Computed values

Q: What does r²SCAN+rVV10 give for the etch step (*O)3Si(OH) + HCl(g) + H2O(g) → (*O)3SiCl + H2O(g) + H2O(g) (HCl replacing OH, with H2O as the proton's relay) on α-cristobalite SiO2(101) with 4.9 single silanols per nm² (1.63 nm² cell) (remark: the saddle covers only a later part of the step)?
A: The Si-Cl separation at the saddle point (bond formed in the reaction) is 2.10 Å, the O-H distance at the transition state (a bond that the reaction forms, shorter of two) is 0.97 Å, the O-H distance at the transition state (a bond that the reaction forms, longer of two) is 0.98 Å, the chlorine-hydrogen distance in the transition-state geometry, for the bond that breaks is 3.02 Å, the oxygen-hydrogen distance in the transition-state geometry, for the bond that breaks is 1.79 Å and the silicon-oxygen distance in the transition-state geometry, for the bond that breaks is 2.38 Å.

Q: What does r²SCAN+rVV10 give for the etch step (*O)(*Si)(*SiH)SiH + HCl(g) → (*Si)(*SiH)SiHCl + *OH (HCl breaking the Si-O back bond; O inserted in one of its back bonds) on H-Si(100) surface (2×1, 1 H on each dimer atom) (1.18 nm² supercell)?
A: The Si-Cl distance at the transition state (a bond that the reaction forms) is 2.25 Å, the O-H distance at the transition state (a bond that the reaction forms) is 0.98 Å, the chlorine–hydrogen separation in the transition state for the bond that breaks is 2.12 Å and the silicon–oxygen separation in the transition state for the bond that breaks is 1.93 Å.